Computed values

1. 180° domain wall on the (10-10) plane in wurtzite Al$_{0.796}$Sc$_{0.204}$N, zigzag IDB* wall, 1 random configuration, cell size 216 sites: PBEsol on r2SCAN+rVV10 geometries (remark: not checked against measurements) domain wall energy per unit area 181 mJ/m²
2. RuCpEt(CO)2 adsorbed on bare Mo(110), coverage 0.89 per nm², intact: vdW-DF2 d$_{min}$(C_ads-Mo_surf) 2.09 angstrom
3. hydroxyl-bearing (111) face of In$_{2}$O$_{3}$ (bixbyite structure) with 3.4 OH per nm² in bridging sites, band of the O-H stretch of OH bonded to two In (one mode per cell) at the reacting site before the step O-H* + SiMe3(NMe2) → O-SiMe3* + HNMe2, computational cell 1.8 nm² in area: GGA-PBEsol (remark: not checked against measurements) out-of-plane IR intensity per cell 14 km/mol
4. monoclinic IGZO (InGaZnO$_{4}$) (space group P2/m), V$_{\mathrm{Ga}}$ center, cation-ordered structure, total magnetic moment 0 μB for q = -1 and 1 μB for q = -2, metastable configuration at q = -1: HISS (remark: one charge is never the lowest (negative U); the same atoms are lower as another defect; a lower electronic state was found; the carrier changes its orbital on the way; one charge would lose its carrier to a band; such barriers missed their lab check, and real ones can be far lower) classical hole trapping barrier from configuration-coordinate potential energy curves, defect charge -2 before capture 0.52 eV, Marcus barrier for hole capture in charge state -2 0.41 eV
5. a-In–Ga–Zn–O with cation ratio In:Ga:Zn = 4:2:3, Ga atom (neighbours O at 1.81, 1.84, 1.85 and 1.93 Å; nearest metal Ga at 3.15 Å; 3.72 Å from the defect) at interstitial H (charge +1; as a hydroxyl; nearest metals Ga at 2.3 Å, Zn at 2.4 Å, Ga at 2.8 Å, In at 3.1 Å and Zn at 3.2 Å): LAK ΔSCF on r2SCAN geometries (remark: not checked against measurements; a learned potential made the glass; without the cell's charged background, about 0.2 eV higher per unit of positive charge) Ga 2p core-level binding energy shift relative to the Ga average in the defect-free film 0.37 eV
6. 3R-stacked bilayer MoSe$_{2}$ (AbA BcB), strain: -1% biaxial, stacking order: bottom → top, anions: uppercase: r2SCAN+rVV10 (remark: not checked against measurements) electron transfer from the bottom layer to the top layer 1.35 ×10¹² cm⁻²
7. CuAu-I Ga$_{0.5}$Al$_{0.5}$As, C$_{\mathrm{i}}$ center, ordered alloy: DD-RSH-CAM (remark: a lower state may be missing; a charge may not be stable; this method missed its lab check) ε(0/-1) − E$_{v}$ 1.30 eV, E$_{c}$ − ε(0/-1) 0.73 eV, ε(-1/-2) − E$_{v}$ 1.51 eV, E$_{c}$ − ε(-1/-2) 0.52 eV
8. β-Si$_{3}$N$_{4}$(0001) slab capped with 6.0 NH$_{2}$/nm² and 6.0 NH/nm², etch step (*N)2(*NH)Hf(NH2) + HF(g) + H2O(g) → (*N)2(*NH)HfF + H2O(g) + NH3(g) (HF replacing NH2, with H2O as the proton's relay; Hf in place of the reacting Si atom; the site also has a dative bond to *NH), simulation box with 1.50 nm² in-plane area: r2SCAN+rVV10 ZPE(separated products) − ZPE(separated reactants) 0.07 eV
9. Ga-substituted polar orthorhombic Hf$_{0.5}$Zr$_{0.5}$O$_{2}$ with Ga on 12.5% of cation sites and 3.12% of the O sites vacant to compensate it, (111) layer strained biaxially by +2%, random alloy modelled by a single Hf$_{14}$Zr$_{14}$Ga$_{4}$O$_{62}$ SQS, no domain walls, long axis as 1 and polarization direction as 3, fluorite taken as the nonpolar reference: r2SCAN+rVV10 (remark: not checked against measurements; the polar phase is strongly distorted) piezoelectric constant e$_{33}$ -1.53 C m⁻², piezoelectric constant e$_{31}$ -1.78 C m⁻², piezoelectric constant e$_{32}$ -1.69 C m⁻², piezoelectric constant e$_{15}$ -0.21 C m⁻², piezoelectric constant e$_{24}$ 0.87 C m⁻²
10. B3 aluminum arsenide, P$_{\mathrm{i}}$ center: HSE (remark: the guest may have taken a host atom's site) nearest-neighbour distance d$_{NN}$ of P (neighbour: As), charge +1 2.31 angstrom
11. a-In–Ga–Zn–O with cation ratio In:Ga:Zn = 5:1:6, O atom (neighbours Ga at 1.91 Å (which has 5 O), Zn at 1.94 Å (4 O), In at 2.08 Å (5 O)), defect-free quenched configuration #2, spectral broadening 1 eV, measured ZnO peak used as the energy calibration standard: LAK with a full core hole on r2SCAN geometries (remark: not checked against measurements; a learned potential made the glass) O K-edge σ$_{abs}$ at peak 1 of 3 0.85 Mb, O K-edge XAS intensity at the top of peak 2 of 3 (as a cross section) 0.78 Mb, O K-edge absorption cross section at the 3rd of 3 peaks 0.36 Mb
12. reaction Ru(CH2CHCHCH2)(PhEt)* → Ru(CH2CHCHCH2)* + PhEt* on Ru(0001), PhEt: ethylbenzene: RPBE//rev-vdW-DF2 (remark: this method puts whole depositions too far uphill) ΔE$_{rxn}$ (species adsorbed separately) -1.09 eV